crystal; system; functional; unscreened Drude plasma frequency from DMFT [eV]; screened plasma frequency from DMFT [eV]; real part of the dielectric function at 1064 nm from DMFT; DMFT-calculated dielectric loss factor ε″ at a wavelength of 1064 nm
perovskite SrVO3; u: 3.3, j: 0.41, wavelength: 1064; PBEsol+DMFT; 3.38; 1.33; -2; 1.6